DFT results

1. K2VO2(PO4) (P21/c, No. 14): DFT (r2SCAN) bulk modulus B 24 GPa
2. Ba2MgBiAs (Cmc21, No. 36): r²SCAN+rVV10 bulk modulus B 35 GPa
3. MgAg4Bi (F-43m, No. 216): DFT (r2SCAN) bulk modulus B 78 GPa
4. Cs2SeO3 (P-3m1, No. 164): DFT (r2SCAN) bulk modulus B 22 GPa
5. Sr3Ca2Mg (Cmmm, No. 65): DFT (r2SCAN) bulk modulus B 16 GPa
6. K2SnO2 (P212121, No. 19): DFT (r2SCAN) bulk modulus B 25 GPa
7. NbNiP8 (P-31c, No. 163): DFT (r2SCAN) bulk modulus B 126 GPa
8. Zr2Rh3Ir3 (Pmmm): DFT (r2SCAN) bulk modulus B 259 GPa
9. YPdAl4 (Cmcm, No. 63): DFT (r2SCAN) bulk modulus B 98 GPa
10. Sc4RhCu2Zn (R-3m, No. 166): DFT (r2SCAN) bulk modulus B 102 GPa
11. BaCa2PdO5 (Immm): DFT (r2SCAN) bulk modulus B 125 GPa
12. AgBi5S8 (F-43m, No. 216): r²SCAN+rVV10 bulk modulus B 58 GPa